When an ordered monolayer of the alkyne C10H18 (R-C≡CH → RCC* + ½ H2, R = octyl) on clean copper (111) surface is calculated with optB88-vdW on rev-vdW-DF2 geometries (remark: not checked against measurements; a small difference, which magnifies errors), the differential reaction energy per molecule from 3.64 to 4.55 molecules/nm² (negative = favorable) is -1.4 eV and the differential reaction energy per molecule from 4.55 to 5.21 molecules/nm² (negative = favorable) is -1.4 eV.

We ran optB88-vdW//rev-vdW-DF2 on the reaction AlH2F* → AlH2* + F* on Al/Ni-terminated NiAl(110) (remark: this method puts whole depositions too far uphill) and found that its reaction energy with each species adsorbed separately is 0.80 eV.

When H adatom on a freestanding InSe monolayer is calculated with r²SCAN+rVV10 with spin–orbit coupling (remark: the same atoms are lower as another defect; such values missed their lab check), the ε(1+/0) − Ev is 1.50 eV, the Ec − ε(1+/0) is 0.55 eV, the charge-state transition energy E(+1/0) on the absolute vacuum scale is -4.74 eV, the ε(0/1−) − Ev is 1.67 eV, the Ec − ε(0/1−) is 0.37 eV and the charge-state transition energy E(0/-1) on the absolute vacuum scale is -4.57 eV.

We ran HSE06 on r²SCAN geometries on an O atom (bonded to 4 Ga; 3.52 Å from the defect) at an O vacancy holding two H (charge 0; as two H on metals; the missing O was bonded to 3 Ga; nearest metals Ga at 1.8 Å, Ga at 2.0 Å, Ga at 2.4 Å, Ga at 2.8 Å and Zn at 3.2 Å) in amorphous In-Ga-Zn-O (In:Ga:Zn = 1:4:1) (remark: such values missed their lab check; a learned potential made the glass) and found that its C_Q (e²qQ/h) of ¹⁷O is 3.40 MHz.

We ran LDA on (Y, Ta) co-doped rutile TiO2 with 1 Y and 1 Ta on Ti sites in 16 formula units (lowest arrangement found, stress-free, space group Cm, the ideal rutile cell's axes a ≤ b, single domain at 0 K and fixed strain) (remark: the same calculation in r2SCAN+rVV10 missed its lab check; the rutile cell can't hold a distortion that may lower it; a very soft mode makes the permittivity uncertain along one axis; functionals disagree on how polar it is; the cell is polar, so this may be a frozen ferroelectric's response; undoped rutile TiO2 comes out much too soft) and found that its minimum eigenvalue of the total (electronic + ionic) dielectric tensor is 215, its second-largest principal static dielectric constant is 640 and its maximum principal static relative permittivity is 1170.

When SiHMe3 adsorbed on Si(110), with one H on each top Si atom (coverage 0.80 per nm², intact) is calculated with r²SCAN+rVV10, the min. nonbonded d(H···H), adsorbate-surface is 2.40 Å.

When the gas-phase reaction BiCl → Bi + Cl is calculated with PBE0-D3(BJ) (remark: not checked against measurements; spin-orbit coupling is treated only roughly), the bond dissociation enthalpy, ΔH_298 is 301.2 kJ mol⁻¹ and the ΔrS(298 K, 1 bar) is 97 J/(mol K).

We ran HSE06 on Al on Si's site next to interstitial O in β-Si3N4 (space group P63/m) (charge 0, spin 1/2, about C1 symmetry, nucleus: Si with 4 N at 1.71 to 1.81 Å, 2.67 Å from the atom with the most spin) and found that its atomic spin population (Voronoi partitioning) is 0.009 electrons, its net s-electron spin within the atom's projector augmented-wave sphere is 0.002 electrons, its p contribution to the site's PAW-sphere spin magnetisation is 0.006 electrons and its integrated d spin density inside the atomic PAW sphere is 0.002 electrons.

When ZrPtGa (space group P-62m) (r2SCAN structure) is calculated with HSE06, the a-axis ρ₀λ figure of merit in the constant-mean-free-path approximation is 552 ×10⁻¹⁶ Ω m², the resistivity–mean free path product for transport along c, constant-λ approximation is 9.63 ×10⁻¹⁶ Ω m² and the resistivity × mean free path (constant MFP, based on direction-averaged conductivity) is 27.9 ×10⁻¹⁶ Ω m².

When an H atom (neighbours Zn at 1.66 Å (which has 3 O), Zn at 1.68 Å (3 O); nearest O at 2.45 and 2.49 Å) at an O vacancy holding one H (charge 0; as H on metal; the missing O was bonded to 1 Ga and 3 Zn; nearest metals Zn at 2.0 Å, Zn at 2.0 Å, Ga at 2.0 Å, Zn at 2.1 Å and Zn at 3.6 Å) in amorphous Ga-Zn oxide (Ga:Zn = 1:1) is calculated with LAK on r²SCAN geometries (remark: a learned potential made the glass; this form is never the stable one in HSE06), the s-channel spin population in the atom's projector augmented-wave sphere is 0.001 electrons.

When the gas-phase reaction Sb(NMe2)3 + HF → SbF(NMe2)2 + HNMe2 is calculated with transition-state theory on PBE0-D3(BJ) (remark: not checked against measurements; the reactants first form a complex; the barrier from the reactants' complex may be much higher; at the collision or kT/h limit), the log10 k_eff (s⁻¹) per molecule at 100 Pa co-reactant pressure and 200 °C is 6.9.

When the reaction TiCl* + H* → Ti* + HCl* on Al-terminated Al3Ti(110) is calculated with r²SCAN+rVV10//rev-vdW-DF2 (remark: this method puts whole depositions too far uphill), the reaction energy with each species adsorbed separately is 2.44 eV.

When an O atom (bonded to 2 Ga and 1 Zn; 3.38 Å from the defect) at interstitial H (charge -1; as a hydroxyl; nearest metals Zn at 2.4 Å, Zn at 2.4 Å, Ga at 2.5 Å, In at 2.9 Å and Ga at 2.9 Å) in amorphous InGaZnO4 with a low mass density of 5.53 g cm⁻³ is calculated with r²SCAN (remark: such values missed their lab check; a learned potential made the glass; metals trap two of the electrons, and in HSE06 such forms are almost never as stable as charge +1; includes a lasting rearrangement of the glass), the C_Q (e²qQ/h) of ¹⁷O is 5.51 MHz and the quadrupole asymmetry parameter η is 0.53.

We ran HSE06 on oxygen-site carbon (C_O) in monoclinic HfO2 (charge +1, spin 1/2, on the O site with 3 Hf at a mean 2.08 Å, about C1 symmetry, nucleus: O with 1 C at 1.46 Å and 3 Hf at 2.20 to 2.22 Å, 1.46 Å from the atom with the most spin) and found that its principal component of A(¹⁷O) with the smallest absolute value is 0.12 MHz, its intermediate-magnitude principal value of the ¹⁷O hyperfine tensor is 1.89 MHz, its oxygen-17 hyperfine interaction tensor eigenvalue farthest from zero is -32.8 MHz and its core-polarization contribution to the ¹⁷O isotropic hyperfine coupling constant is 7.92 MHz.

We ran ωB97M-V//ωB97X-D3(BJ) on gas-phase CO elimination from IrBr(CO)2⁻ yielding IrBr(CO)⁻ (remark: not checked against measurements) and found that its 0 K dissociation energy is 1.15 eV.

When the reaction La-O + HF → La-F + H-O of one molecule with one La-O bond in La2Si2O7 in the amorphous state (at one 2.51 Å bond picked as typical, with the attacked La bonded to 7 O, and the leaving O to 1 Si and 2 La at angles of 97° and 136° to the bond, in the product) is calculated with r²SCAN+rVV10 (remark: a learned potential made the glass; other bonds change too; the molecule falls apart with no barrier), the La···O separation of the attacked centre and the leaving atom is 3.85 Å, the interatomic distance from the attacked La center to the F of the reacting molecule is 2.29 Å, the F–H distance (F from the molecule, H the transferred atom) is 1.42 Å and the distance d(O–H) between the leaving and transferred atoms is 1.00 Å.